Computed values

the reaction Ru(hfac)2(CO)2* → Ru(hfac)(CO)2* + hfac* on Ru(0001) precovered with 5.0 O per nm², 1.59 nm² cell, hfac: hexafluoroacetylacetonate by harmonic transition-state theory on rev-vdW-DF2 (remark: this method missed its lab check on clean surfaces' barriers; the barrier may be too high, as the path starts above the reactants' lowest state; any barrier to entering the layer is left out; DFT didn't follow the whole path; may be too fast, as any rise to the separated fragments isn't counted) -> log10 of the reactive sticking probability at 300 °C, assuming no blocking by the layer 0.0
Rh(CH2CHCH2)3* → Rh(CH2CHCH2)2(CH2CHCH)* + H* on Rh(100) by harmonic transition-state theory on rev-vdW-DF2 (remark: this method missed its lab check on barriers; it probably has a faster way to split) -> log10 of the reactive sticking probability at 300 °C 0.0